Simulation summary

DFT-r2SCAN gives a neutral N vacancy (VN) (next to 6 Y) in rhombohedral Y2ScAlN4 (R3m, #160) (32-atom cell, from the pure elements) a defect formation energy of 4.39 eV.
PBEsol+D3(BJ) predicts that a neutral Sr vacancy in SrAlGeH (P3m1) (36-atom cell, from the pure elements) (remark: doubtful: it includes the strain energy of another functional's geometry) has a defect formation energy of 4.99 eV.
LAK gives neutral antisite Te on the Se sublattice (TeSe) in hexagonal WSeTe (P6_3mc, #186) (24-atom cell, from the pure elements) (remark: doubtful: it includes the strain energy of another functional's geometry) a defect formation energy of 0.99 eV.
DFT-r2SCAN gives a neutral O vacancy (VO) (site 1 of 6) in monoclinic InGa3O6 (Cm, #8) (30-atom cell, from the pure elements) a defect formation energy of 4.63 eV.
DFT-PBEsol predicts that a neutral As-on-Sb antisite (site 1 of 4) in InGa5As2Sb4 (P1) (24-atom cell, from the pure elements) (remark: doubtful: it includes the strain energy of another functional's geometry) has a defect formation energy of -0.07 eV.
PET-OMat-S (machine-learned potential) gives neutral antisite In on the Al sublattice (InAl) in tetragonal InGaAl2N4 (P-42m, #111) (32-atom cell, from the pure elements) a defect formation energy of 3.13 eV.
r2SCAN+rVV10 predicts that a neutral Mo-on-S antisite (site 2 of 4) in Nb2WMoS8 (Pmm2) (24-atom cell, from the pure elements) has a defect formation energy of 3.95 eV.
DFT-PBE predicts that a neutral Ga vacancy (site 2 of 4) in Ga2AlAs2Sb (P1) (24-atom cell, from the pure elements) (remark: doubtful) has a defect formation energy of 2.28 eV.
rev-vdW-DF2 gives a neutral V-on-Te antisite (next to 3 Mo) in MoVTe4 (P-6m2) (24-atom cell, from the pure elements) a defect formation energy of 3.12 eV.
MACE-MPA-0 (machine-learned potential) gives a neutral Ge vacancy (VGe) in tetragonal GeSiO4 (P-42_1m, #113) (24-atom cell, from the pure elements) a defect formation energy of 10.45 eV.
DFT-r2SCAN gives a neutral O vacancy (Vac_O) (next to 1 Nb and 2 V) in orthorhombic VNbO4 (Pmma, #51) (24-atom cell, from the pure elements) (remark: doubtful: it includes the strain energy of another functional's geometry) a defect formation energy of 5.20 eV.
MACE-MPA-0 (machine-learned potential) gives a neutral Mg vacancy (next to 1 S and 3 Te) in Mg2STe (P3m1) (36-atom cell, from the pure elements) a defect formation energy of 2.93 eV.